Calculated properties

crystal, symmetry, case, functional, mean nearest-neighbour (NN) spacing [Å], minimum first-shell distance around O [Å], longest O bond length in the first coordination shell [Å]
KLaTi2O6, I-42m, "under biaxial strain of +1.6% in the (001) plane, other dimensions fixed", DFT-PBE, 2.122, 1.984, 2.009